Simulation summary

Within vdW-DF-C09, ZrIrRhIn (I-4m2) is found to have a DOS within ~0.4 eV of EF of 0.330 states/eV per atom.

Within r²SCAN+D3(BJ), Sb replacing Te (Sb(Te)) (site 3 of 3) in Hf4S5Te3 (Pm) (1 in every 6 substituted) is found to have a DOS within ~0.4 eV of EF of 0.150 states/eV per atom.